Compound & Symmetry & Theory & Cell volume per atom [Å³/atom] \\
\hline
ScIn & No. 63 & r2SCAN meta-GGA & 23.2 \\
PbMgPuO$_{6}$ & No. 163 & r2SCAN meta-GGA & 13.4 \\